We ran r2SCAN+rVV10 shifted to the HSE06 gap on TlH<sub>3</sub>S<sub>2</sub> (space group P-1, no. 2) and found that its lowest photon energy with direct absorption coefficient α<sub>dir</sub> ≥ 1 μm⁻¹ is 3.06 eV, its calculated absorption onset relative to the band gap is 0.10 eV, its lowest photon energy with direct absorption coefficient α<sub>dir</sub> ≥ 10 μm⁻¹ is 3.77 eV, its α<sub>dir</sub>(589 nm) is 0.00 per μm and its ideal solar cell efficiency for a 0.5 μm thick absorber with direct absorption only is 3.8 %.
When Cu<sub>3</sub>Ca<sub>2</sub>O<sub>4</sub>Br<sub>2</sub> (space group I4/mmm, no. 139) is calculated with r2SCAN shifted to the HSE06 gap, the lowest photon energy with direct absorption coefficient α<sub>dir</sub> ≥ 1 μm⁻¹ is 3.78 eV, the calculated absorption onset relative to the band gap is 0.99 eV, the lowest photon energy with direct absorption coefficient α<sub>dir</sub> ≥ 10 μm⁻¹ is 3.79 eV, the α<sub>dir</sub>(589 nm) is 0.00 per μm and the ideal solar cell efficiency for a 0.5 μm thick absorber with direct absorption only is 0.2 %.
When C<sub>17</sub>H<sub>12</sub>N<sub>2</sub> (space group P-1, no. 2) is calculated with r2SCAN+rVV10 shifted to the HSE06 gap, the lowest photon energy with direct absorption coefficient α<sub>dir</sub> ≥ 1 μm⁻¹ is 3.64 eV, the calculated absorption onset relative to the band gap is 0.09 eV, the lowest photon energy with direct absorption coefficient α<sub>dir</sub> ≥ 10 μm⁻¹ is 3.76 eV, the α<sub>dir</sub>(589 nm) is 0.00 per μm and the ideal solar cell efficiency for a 0.5 μm thick absorber with direct absorption only is 0.7 %.
We ran r2SCAN+U shifted to the HSE06 gap on Mo<sub>2</sub>CoSb<sub>2</sub>O<sub>10</sub> (space group C2/c, no. 15) and found that its lowest photon energy with direct absorption coefficient α<sub>dir</sub> ≥ 1 μm⁻¹ is 3.30 eV, its calculated absorption onset relative to the band gap is 0.35 eV, its lowest photon energy with direct absorption coefficient α<sub>dir</sub> ≥ 10 μm⁻¹ is 3.71 eV, its α<sub>dir</sub>(589 nm) is 0.00 per μm and its ideal solar cell efficiency for a 0.5 μm thick absorber with direct absorption only is 2.3 %.
When In2SnO5 (space group Cmcm) is calculated with r2SCAN shifted to the HSE06 gap, the lowest photon energy with direct absorption coefficient α<sub>dir</sub> ≥ 1 μm⁻¹ is 3.57 eV, the calculated absorption onset relative to the band gap is 0.65 eV, the lowest photon energy with direct absorption coefficient α<sub>dir</sub> ≥ 10 μm⁻¹ is 4.24 eV, the α<sub>dir</sub>(589 nm) is 0.00 per μm and the ideal solar cell efficiency for a 0.5 μm thick absorber with direct absorption only is 0.9 %.
We ran r2SCAN+rVV10 shifted to the HSE06 gap on YTlSiS<sub>4</sub> (space group P2<sub>1</sub>/m, no. 11) and found that its lowest photon energy with direct absorption coefficient α<sub>dir</sub> ≥ 1 μm⁻¹ is 3.80 eV, its calculated absorption onset relative to the band gap is 0.41 eV, its lowest photon energy with direct absorption coefficient α<sub>dir</sub> ≥ 10 μm⁻¹ is 4.30 eV, its α<sub>dir</sub>(589 nm) is 0.00 per μm and its ideal solar cell efficiency for a 0.5 μm thick absorber with direct absorption only is 0.5 %.
When O3-NaCoO2 (space group R-3m) is calculated with r2SCAN+U shifted to the HSE06 gap, the lowest photon energy with direct absorption coefficient α<sub>dir</sub> ≥ 1 μm⁻¹ is 4.21 eV, the calculated absorption onset relative to the band gap is 0.11 eV, the lowest photon energy with direct absorption coefficient α<sub>dir</sub> ≥ 10 μm⁻¹ is 4.38 eV, the α<sub>dir</sub>(589 nm) is 0.00 per μm and the ideal solar cell efficiency for a 0.5 μm thick absorber with direct absorption only is 0.0 %.
When I<sub>2</sub>O<sub>5</sub> (diiodine pentoxide) (space group P2<sub>1</sub>/c, no. 14) is calculated with r2SCAN shifted to the HSE06 gap, the lowest photon energy with direct absorption coefficient α<sub>dir</sub> ≥ 1 μm⁻¹ is 4.11 eV, the calculated absorption onset relative to the band gap is 0.08 eV, the lowest photon energy with direct absorption coefficient α<sub>dir</sub> ≥ 10 μm⁻¹ is 4.22 eV, the α<sub>dir</sub>(589 nm) is 0.00 per μm and the ideal solar cell efficiency for a 0.5 μm thick absorber with direct absorption only is 0.0 %.
We ran r2SCAN shifted to the HSE06 gap on CuMg14AlO16 (space group Pmmm) and found that its lowest photon energy with direct absorption coefficient α<sub>dir</sub> ≥ 1 μm⁻¹ is 4.38 eV, its calculated absorption onset relative to the band gap is 1.73 eV, its lowest photon energy with direct absorption coefficient α<sub>dir</sub> ≥ 10 μm⁻¹ is 7.10 eV, its α<sub>dir</sub>(589 nm) is 0.00 per μm and its ideal solar cell efficiency for a 0.5 μm thick absorber with direct absorption only is 0.0 %.
We ran r2SCAN shifted to the HSE06 gap on WY<sub>6</sub>O<sub>12</sub> (space group R-3, no. 148) and found that its lowest photon energy with direct absorption coefficient α<sub>dir</sub> ≥ 1 μm⁻¹ is 4.63 eV, its calculated absorption onset relative to the band gap is 0.07 eV, its lowest photon energy with direct absorption coefficient α<sub>dir</sub> ≥ 10 μm⁻¹ is 5.15 eV, its α<sub>dir</sub>(589 nm) is 0.00 per μm and its ideal solar cell efficiency for a 0.5 μm thick absorber with direct absorption only is 0.0 %.
We ran r2SCAN+rVV10 shifted to the HSE06 gap on MnCuCsSe<sub>2</sub> (space group Cmme, no. 67) and found that its lowest photon energy with direct absorption coefficient α<sub>dir</sub> ≥ 1 μm⁻¹ is 2.91 eV, its calculated absorption onset relative to the band gap is 0.07 eV, its lowest photon energy with direct absorption coefficient α<sub>dir</sub> ≥ 10 μm⁻¹ is 3.30 eV, its α<sub>dir</sub>(589 nm) is 0.00 per μm and its ideal solar cell efficiency for a 0.5 μm thick absorber with direct absorption only is 5.5 %.
We ran r2SCAN+rVV10 shifted to the HSE06 gap on C<sub>2</sub>H<sub>7</sub>N<sub>4</sub>O<sub>5</sub>PZn (space group P2<sub>1</sub>/c, no. 14) and found that its lowest photon energy with direct absorption coefficient α<sub>dir</sub> ≥ 1 μm⁻¹ is 6.20 eV, its calculated absorption onset relative to the band gap is 0.01 eV, its lowest photon energy with direct absorption coefficient α<sub>dir</sub> ≥ 10 μm⁻¹ is 6.47 eV, its α<sub>dir</sub>(589 nm) is 0.00 per μm and its ideal solar cell efficiency for a 0.5 μm thick absorber with direct absorption only is 0.0 %.
We ran r2SCAN+U+rVV10 shifted to the HSE06 gap on Fe<sub>2</sub>MgBr<sub>8</sub> (space group C2/m, no. 12) and found that its lowest photon energy with direct absorption coefficient α<sub>dir</sub> ≥ 1 μm⁻¹ is 2.91 eV, its calculated absorption onset relative to the band gap is 0.09 eV, its lowest photon energy with direct absorption coefficient α<sub>dir</sub> ≥ 10 μm⁻¹ is 3.01 eV, its α<sub>dir</sub>(589 nm) is 0.00 per μm and its ideal solar cell efficiency for a 0.5 μm thick absorber with direct absorption only is 5.7 %.
When ZnCsBP<sub>2</sub>O<sub>8</sub> (space group P-1, no. 2) is calculated with r2SCAN shifted to the HSE06 gap, the lowest photon energy with direct absorption coefficient α<sub>dir</sub> ≥ 1 μm⁻¹ is 7.53 eV, the calculated absorption onset relative to the band gap is 0.51 eV, the lowest photon energy with direct absorption coefficient α<sub>dir</sub> ≥ 10 μm⁻¹ is 8.42 eV, the α<sub>dir</sub>(589 nm) is 0.00 per μm and the ideal solar cell efficiency for a 0.5 μm thick absorber with direct absorption only is 0.0 %.
We ran r2SCAN shifted to the HSE06 gap on Pa<sub>2</sub>AgLiO<sub>6</sub> (space group R3, no. 146) and found that its lowest photon energy with direct absorption coefficient α<sub>dir</sub> ≥ 1 μm⁻¹ is 4.54 eV, its calculated absorption onset relative to the band gap is 0.33 eV, its lowest photon energy with direct absorption coefficient α<sub>dir</sub> ≥ 10 μm⁻¹ is 4.95 eV, its α<sub>dir</sub>(589 nm) is 0.00 per μm and its ideal solar cell efficiency for a 0.5 μm thick absorber with direct absorption only is 0.0 %.
When KMgGaF6 (space group Imma) is calculated with r2SCAN shifted to the HSE06 gap, the lowest photon energy with direct absorption coefficient α<sub>dir</sub> ≥ 1 μm⁻¹ is 8.34 eV, the calculated absorption onset relative to the band gap is 0.43 eV, the lowest photon energy with direct absorption coefficient α<sub>dir</sub> ≥ 10 μm⁻¹ is 9.18 eV, the α<sub>dir</sub>(589 nm) is 0.00 per μm and the ideal solar cell efficiency for a 0.5 μm thick absorber with direct absorption only is 0.0 %.